DFT results

InGaO2, two-dimensional (2D) nanosheet | PBEsol+D3(BJ) (remark: doubtful) | CBM depth below vacuum: 6.63 eV
BiSbSeTe2, two-dimensional (2D) nanosheet | HSE | valence band maximum below the vacuum level: 5.51 eV